Calculated properties

r2SCAN+rVV10 gives melt-quenched amorphous aluminum tantalum titanium oxide (Ta/(Al+Ta+Ti) = 0.36, Ti/(Al+Ta+Ti) = 0.25) (remark: a learned potential made the glass) a harmonic cV at 100 K of 0.162 J/g·K, a harmonic cV at 150 K of 0.255 J/g·K, a harmonic cV at 200 K of 0.331 J/g·K, a harmonic cV at 250 K of 0.391 J/g·K, a harmonic cV at 300 K of 0.437 J/g·K and a harmonic cV at 400 K of 0.499 J/g·K.

r2SCAN+rVV10 predicts that melt-quenched amorphous Si-Ti-O (cation ratio Si:Ti = 84:16) (remark: a learned potential made the glass) has a harmonic cV at 100 K of 0.265 J/g·K, a harmonic cV at 150 K of 0.410 J/g·K, a harmonic cV at 200 K of 0.532 J/g·K, a harmonic cV at 250 K of 0.634 J/g·K, a harmonic cV at 300 K of 0.719 J/g·K and a harmonic cV at 400 K of 0.849 J/g·K.

r2SCAN+rVV10 predicts that amorphous Ti89Nb11 oxide (remark: a learned potential made the glass) has a harmonic cV at 100 K of 0.237 J/g·K, a harmonic cV at 150 K of 0.381 J/g·K, a harmonic cV at 200 K of 0.496 J/g·K, a harmonic cV at 250 K of 0.583 J/g·K, a harmonic cV at 300 K of 0.648 J/g·K and a harmonic cV at 400 K of 0.731 J/g·K.

DFT (r2SCAN) gives a-Co–Si–B (65 at.% Co, 15 at.% Si and 20 at.% B) (remark: a learned potential made the glass) a harmonic cV at 100 K of 0.220 J/g·K, a harmonic cV at 150 K of 0.327 J/g·K, a harmonic cV at 200 K of 0.396 J/g·K, a harmonic cV at 250 K of 0.440 J/g·K, a harmonic cV at 300 K of 0.470 J/g·K and a harmonic cV at 400 K of 0.504 J/g·K.

r2SCAN+rVV10 predicts that melt-quenched amorphous silicon boron phosphorus oxide (B/(Si+B+P) = 0.3, P/(Si+B+P) = 0.24) (remark: a learned potential made the glass) has a harmonic cV at 500 K of 1.02 J/g·K and a harmonic cV at 600 K of 1.09 J/g·K.

r2SCAN+rVV10 gives melt-quenched amorphous Si0.341C0.659:H (9 at.% H, density 2.423 g/cm³) (remark: a learned potential made the glass) a harmonic cV at 500 K of 1.11 J/g·K and a harmonic cV at 600 K of 1.21 J/g·K.

r2SCAN+rVV10 predicts that melt-quenched amorphous Sn-In-Ga-O (cation ratio Sn:In:Ga = 43:33:24) (remark: a learned potential made the glass) has a harmonic cV at 500 K of 0.456 J/g·K and a harmonic cV at 600 K of 0.470 J/g·K.

r2SCAN+rVV10 predicts that amorphous C85B15 at 3.274 g/cm³ (remark: a learned potential made the glass; the glass is under strong stress) has a harmonic cV at 100 K of 0.0551 J/g·K, a harmonic cV at 150 K of 0.163 J/g·K, a harmonic cV at 200 K of 0.315 J/g·K, a harmonic cV at 250 K of 0.489 J/g·K, a harmonic cV at 300 K of 0.667 J/g·K and a harmonic cV at 400 K of 0.990 J/g·K.

r2SCAN+rVV10 gives melt-quenched amorphous Ga–Ge–Te–Se (30 at.% Ga, 25 at.% Ge, 12 at.% Te and 33 at.% Se) (remark: a learned potential made the glass) a harmonic cV at 500 K of 0.304 J/g·K and a harmonic cV at 600 K of 0.306 J/g·K.

r2SCAN+rVV10 gives melt-quenched amorphous SiLaAlON (20.9 at.% Si, 14.1 at.% La, 5.2 at.% Al, 37.7 at.% O and 22.1 at.% N) (remark: a learned potential made the glass) a harmonic cV at 100 K of 0.184 J/g·K, a harmonic cV at 150 K of 0.275 J/g·K, a harmonic cV at 200 K of 0.350 J/g·K, a harmonic cV at 250 K of 0.412 J/g·K, a harmonic cV at 300 K of 0.461 J/g·K and a harmonic cV at 400 K of 0.532 J/g·K.

r2SCAN+rVV10 gives melt-quenched amorphous aluminum lanthanum hafnium zirconium oxide (La/(Al+La+Hf+Zr) = 0.31, Hf/(Al+La+Hf+Zr) = 0.24, Zr/(Al+La+Hf+Zr) = 0.07) (remark: a learned potential made the glass) a harmonic cV at 500 K of 0.455 J/g·K and a harmonic cV at 600 K of 0.471 J/g·K.

r2SCAN+rVV10 predicts that melt-quenched amorphous SiAlON (39.7 at.% Si, 3 at.% Al, 4 at.% O and 53.3 at.% N) (remark: a learned potential made the glass) has a harmonic cV at 500 K of 0.956 J/g·K and a harmonic cV at 600 K of 1.03 J/g·K.

r2SCAN+rVV10 predicts that amorphous Ge26Te39Se35 (remark: a learned potential made the glass) has a harmonic cV at 100 K of 0.191 J/g·K, a harmonic cV at 150 K of 0.221 J/g·K, a harmonic cV at 200 K of 0.236 J/g·K, a harmonic cV at 250 K of 0.243 J/g·K, a harmonic cV at 300 K of 0.248 J/g·K and a harmonic cV at 400 K of 0.253 J/g·K.

DFT (r2SCAN) predicts that amorphous Fe55B32W13 (remark: a learned potential made the glass) has a harmonic cV at 100 K of 0.170 J/g·K, a harmonic cV at 150 K of 0.245 J/g·K, a harmonic cV at 200 K of 0.295 J/g·K, a harmonic cV at 250 K of 0.329 J/g·K, a harmonic cV at 300 K of 0.353 J/g·K and a harmonic cV at 400 K of 0.382 J/g·K.

r2SCAN+rVV10 gives amorphous Ta94Ga6 oxide (remark: a learned potential made the glass) a harmonic cV at 500 K of 0.353 J/g·K and a harmonic cV at 600 K of 0.367 J/g·K.

r2SCAN+rVV10 gives melt-quenched amorphous titanium tantalum zirconium oxide (Ta/(Ti+Ta+Zr) = 0.3, Zr/(Ti+Ta+Zr) = 0.2) (remark: a learned potential made the glass) a harmonic cV at 500 K of 0.528 J/g·K and a harmonic cV at 600 K of 0.547 J/g·K.